Simulation summary

formula; case; functional; shortest C-W distance [Å]; Bader charge of the C solute [e]; expansion normal to the boundary, relative to the clean one [Å]
C at the Σ3 (111) symmetric tilt boundary about [1-10] in bcc W; interstitial solute, areal density 5.75 nm⁻²; r2SCAN; 2.12; -1.64; 0.06